First-principles data

IGZO in R3m, antimony substitutional on indium; DFT-r2SCAN; Bader charge of the Sb atom (defect charge +2): 3.02 e